We ran PET-MAD-S 1.6 (machine-learned potential) on ZnHg2SeTe2 [I-4m2, tetragonal] and found that its enthalpy of formation is -0.3 eV atom⁻¹.

We ran MACE-MPA-0 (machine-learned potential) on Al3CuCo2 [C2/m, monoclinic] and found that its enthalpy of formation is -0.5 eV atom⁻¹.

When CdMgS2 [P-4m2, tetragonal] is calculated with RPA@r2SCAN, the enthalpy of formation is -1.3 eV atom⁻¹.

We ran r²SCAN on V2ScYO8 [I-4, tetragonal] and found that its enthalpy of formation is -3.2 eV atom⁻¹.

We ran PET-OMat-S+D3(BJ) (machine-learned potential) on Li3NbV2Co3Al3 [Imm2] and found that its enthalpy of formation is -0.3 eV atom⁻¹.

We ran r2SCAN+rVV10 on Ni2Zr3Hf [P4mm, tetragonal] and found that its enthalpy of formation is -0.3 eV atom⁻¹.

We ran RPA@r2SCAN on Hf2SiN4 [P-3m1, trigonal] and found that its enthalpy of formation is -0.9 eV atom⁻¹.

When AlZn2PdY4 [R-3m, rhombohedral] is calculated with vdW-DF-C09 (remark: doubtful: it includes the strain energy of another functional's geometry), the enthalpy of formation is -0.5 eV atom⁻¹.

We ran HSE06 on CoAuNa2O4 [Cm, monoclinic] and found that its enthalpy of formation is -1.1 eV atom⁻¹.

We ran BEEF-vdW on InNi9Sb2 [P-3m1, trigonal] and found that its enthalpy of formation is -0.1 eV atom⁻¹.

When CdLaSi [I41md, tetragonal] is calculated with PBEsol, the enthalpy of formation is -0.5 eV atom⁻¹.

We ran vdW-DF-cx on Mo2W2SSe7 [P3m1, trigonal] (remark: doubtful: it includes the strain energy of another functional's geometry) and found that its enthalpy of formation is -0.7 eV atom⁻¹.

We ran optB88-vdW on InZrHf2 [P4/mmm, tetragonal] and found that its enthalpy of formation is -0.1 eV atom⁻¹.

We ran PBEsol on NiPdV [P-6m2, hexagonal] and found that its enthalpy of formation is -0.1 eV atom⁻¹.

When Li2SrSnTe2Se2 [Fmm2] is calculated with r2SCAN+D3(BJ)-ATM (remark: doubtful: it includes the strain energy of another functional's geometry), the enthalpy of formation is -1.2 eV atom⁻¹.

When In2ScLaO6 [R-3, rhombohedral] is calculated with HSE06, the enthalpy of formation is -2.6 eV atom⁻¹.

When strontium orthogermanate (Sr2GeO4) [I4/mmm, tetragonal] is calculated with SevenNet-l3i5 (machine-learned potential), the enthalpy of formation is -2.4 eV atom⁻¹.

When Na7LiO4 [Imm2] is calculated with PBEsol, the enthalpy of formation is -1.2 eV atom⁻¹.

When In5AsSb4 [Cm, monoclinic] is calculated with r2SCAN+SOC, the enthalpy of formation is -0.3 eV atom⁻¹.

We ran PBEsol on Ir2VW [P4/mmm, tetragonal] and found that its enthalpy of formation is -0.4 eV atom⁻¹.

When MgHfRuRh [F-43m] is calculated with r²SCAN, the enthalpy of formation is -0.7 eV atom⁻¹.

When WMo5Pt2 [P-4m2] is calculated with r²SCAN, the enthalpy of formation is -0.1 eV atom⁻¹.

When A15 AlMo3 [Pm-3n, cubic] is calculated with PBEsol, the enthalpy of formation is -0.2 eV atom⁻¹.

When LaAu2Zn2 [I4/mmm] is calculated with r2SCAN-L, the enthalpy of formation is -0.6 eV atom⁻¹.

We ran rMS-RPBEl on VSb4 [C2/c] (remark: doubtful: it includes the strain energy of another functional's geometry) and found that its enthalpy of formation is 0.1 eV atom⁻¹.

We ran r2SCAN+rVV10 on AgNiIrBa [R3m, rhombohedral] and found that its enthalpy of formation is 0.1 eV atom⁻¹.

We ran HSE06 on PtNbTa2 [Fm-3m, cubic] (remark: doubtful: it includes the strain energy of another functional's geometry) and found that its enthalpy of formation is -0.3 eV atom⁻¹.

When Al2Ni3PdHf2 [P-4m2, tetragonal] is calculated with optB86b-vdW, the enthalpy of formation is -0.7 eV atom⁻¹.

We ran MS2 on RbKPdBrCl3 [Pm] (remark: doubtful: it includes the strain energy of another functional's geometry) and found that its enthalpy of formation is -1.5 eV atom⁻¹.

We ran r²SCAN on AlCoRuHf [F-43m, cubic] and found that its enthalpy of formation is -0.7 eV atom⁻¹.

When Al2PtCa [R3m, rhombohedral] is calculated with BEEF-vdW, the enthalpy of formation is -0.7 eV atom⁻¹.

We ran LDA on SrLiNaSiO4 [I-4, tetragonal] and found that its enthalpy of formation is -3.0 eV atom⁻¹.